Q: What does DFT (r2SCAN) give for InAl2NAs2 (space group No. 156)?
A: The electronic density of states near the Fermi level (within about 0.2 eV) is 0.093 states/eV per atom.

Q: What does BLYP+D3(BJ) give for GaAlNP (space group No. 26)?
A: The harmonic mean of the directional hole effective masses is 0.489 m_e.

Q: What does HSEsol give for Sn2Ta3SbO12 (space group No. 1) (remark: doubtful: it includes the strain energy of another functional's geometry)?
A: The ΔE_mix vs. C2/c SnSb2O6 and C2/c SnTa2O6 is -12.54 meV atom⁻¹.

Q: What does PBEsol+DMFT give for ZrPd2Cu (space group No. 139)?
A: The maximum dynamically screened moment of a d shell in the paramagnetic state is 0.000 Bohr magnetons, the largest instantaneous d-shell magnetic moment is 0.742 Bohr magnetons and the quasiparticle mass enhancement is 1.005.

Task: estimate the DFT (PBEsol) result for ordered MgSe0.5Te0.5 (space group No. 122) (biaxially strained by +2.4% in the (001) plane).
Answer: E_strained − E_unstrained 3.528 meV atom⁻¹ and direction-averaged in-plane stress σip (positive for tension) 0.773 GPa

Task: estimate the DFT (r2SCAN) result for BaAg4Sb2 (space group No. 166) (in the unit cell of SrAg4Sb2) (remark: without LO-TO splitting).
Answer: maximum zone-center phonon frequency (no LO-TO splitting) 146 cm^-1

Q: What does r2SCAN+rVV10 give for GeSnC3 (space group No. 166) (remark: without LO-TO splitting)?
A: The maximum zone-center phonon frequency (no LO-TO splitting) is 1111 cm^-1.

Q: What does hybrid DFT (HSE06) give for NaKAuP (space group No. 40)?
A: The theoretical Eg (direct) is 1.498 eV and the harmonic mean of the directional hole effective masses is 0.713 m_e.

Q: What does PET-OMAD-S (machine-learned potential) give for K2AuBr2Cl2 (space group No. 65)?
A: The average volume per atom is 30 Å3/atom.

Q: What does r2SCAN+D3(BJ) give for ReVS3Se (space group P3m1) (remark: without LO-TO splitting)?
A: The maximum zone-center phonon frequency (no LO-TO splitting) is 434 cm^-1.

Q: What does PET-OMAD-S (machine-learned potential) give for CaAgP (space group No. 194)?
A: The formation enthalpy is -0.8 eV per atom.

Task: estimate the rVV10 result for V3S5Se (space group No. 156).
Answer: average volume per atom 18 Å3/atom

Task: estimate the hybrid DFT (HSE06) result for FeRh3Al2 (space group No. 123) (-1.5% strain applied along the [100] axis).
Answer: net magnetization 0.8 μB per atom

Task: estimate the vdW-DF result for Ag2CaPbBr6 (space group No. 146) (remark: without LO-TO splitting).
Answer: maximum zone-center phonon frequency (no LO-TO splitting) 166 cm^-1

Task: estimate the DFT (LDA) result for Sn4HgPbS2Te4 (space group Cm).
Answer: theoretical band gap 0.2 eV

Q: What does DFT (r2SCAN) give for PdNiSn4 (space group No. 123) (at 6 gigapascals)?
A: The minimum optical phonon frequency ω_min at the Γ point (imaginary modes negative) is 84.75 cm^-1.